Calculated properties

## one Sr atom on free-standing graphene with a six-atom hole (one ring) whose 6 rim atoms each carry one H
r2SCAN+rVV10 results
remark: this method missed its lab check
binding energy at the global-minimum site with respect to the free atom, positive if bound: 1.23 eV
saddle-point energy for passing through, measured from the free-atom limit: 0.38 eV
formation energy at the most stable site, referenced to bulk Sr: 0.74 eV
saddle-point energy for Sr permeation through the sheet, relative to bulk Sr: 2.36 eV
relative energy of the deepest site (zero: adatom on pristine sheet): 0.02 eV
energy change from an adatom on the pristine sheet to the transition state for crossing the sheet: 1.64 eV

## lone ruthenium (Ru) atom on free-standing pristine monolayer 1H-WSe₂, lattice stretched 4% in both in-plane directions
RPBE on r2SCAN+rVV10 geometries results
remark: the same calculation in r2SCAN+rVV10 missed its lab check
binding energy at the global-minimum site with respect to the free atom, positive if bound: 2.39 eV
saddle-point energy for passing through, measured from the free-atom limit: -1.41 eV

## one Nb atom on defect-free freestanding single-layer 1H-MoS₂
HSE06+rVV10 on r2SCAN+rVV10 geometries results
remark: the same calculation in r2SCAN+rVV10 missed its lab check; a lower state that displaces an atom of the sheet isn't counted
binding energy at the global-minimum site with respect to the free atom, positive if bound: 2.69 eV

## one W atom on free-standing monolayer 1H-WS2 with a vacancy of one W and three of its S neighbours (cut from the upper face)
rev-vdW-DF2 on r2SCAN+rVV10 geometries results
remark: the same calculation in r2SCAN+rVV10 missed its lab check
binding energy at the global-minimum site with respect to the free atom, positive if bound: 9.86 eV
relative energy of the deepest site (zero: adatom on pristine sheet): -8.24 eV

## Sc single atom on pristine 2D hexagonal bilayer SiO₂, free-standing
HSE06+rVV10 on r2SCAN+rVV10 geometries results
remark: the same calculation in r2SCAN+rVV10 missed its lab check
binding energy at the global-minimum site with respect to the free atom, positive if bound: 0.13 eV
saddle-point energy for passing through, measured from the free-atom limit: 1.07 eV

## one Pd atom adsorbed on 2% biaxially tensile-strained free-standing monolayer h-BN with a single B vacancy
r2SCAN+rVV10 results
remark: this method missed its lab check
binding energy at the global-minimum site with respect to the free atom, positive if bound: 5.92 eV
saddle-point energy for passing through, measured from the free-atom limit: -4.60 eV
formation energy at the most stable site, referenced to bulk Pd: -1.48 eV
saddle-point energy for Pd permeation through the sheet, relative to bulk Pd: -0.16 eV
relative energy of the deepest site (zero: adatom on pristine sheet): -4.52 eV
energy change from an adatom on the pristine sheet to the transition state for crossing the sheet: -3.20 eV

## lone tungsten (W) atom on free-standing pristine monolayer 1H-MoS₂, lattice stretched 6% in both in-plane directions
RPBE on r2SCAN+rVV10 geometries results
remark: the same calculation in r2SCAN+rVV10 missed its lab check
binding energy at the global-minimum site with respect to the free atom, positive if bound: 4.85 eV
saddle-point energy for passing through, measured from the free-atom limit: -2.44 eV

## one calcium atom on an unsupported, defect-free monolayer of InSe
HSE06+rVV10 on r2SCAN+rVV10 geometries results
remark: the same calculation in r2SCAN+rVV10 missed its lab check
binding energy at the global-minimum site with respect to the free atom, positive if bound: 2.64 eV

## single Co adatom on a defect-free, free-standing h-BN monolayer
HSE06+rVV10 on r2SCAN+rVV10 geometries results
remark: the same calculation in r2SCAN+rVV10 missed its lab check
binding energy at the global-minimum site with respect to the free atom, positive if bound: 0.26 eV
saddle-point energy for passing through, measured from the free-atom limit: 5.95 eV

## Mo in Im-3m, Ti-O pair (Ti on Mo's site and interstitial O), 108-site supercell
PBEsol on rescaled r2SCAN geometries results
remark: not checked against measurements
Eb of the most stable configuration found (Eb > 0 for attraction): 0.819 eV

## one Cl atom on free-standing monolayer h-BN with a single B vacancy
RPBE-D3(0) on r2SCAN+rVV10 geometries results
remark: barely checked against measurements
adsorption energy E_ads at the most favourable site (referenced to the free atom, positive means bound): 2.43 eV
energy relative to ½ Cl2 (at its deepest site): -1.13 eV
energy relative to an adatom on the pristine sheet (at its deepest site): -1.81 eV

## Cu in Fm-3m, Mg-H pair (Mg on Cu's site and interstitial H), 108-site supercell
r2SCAN results
remark: not checked against measurements
Eb of the most stable configuration found (Eb > 0 for attraction): 0.009 eV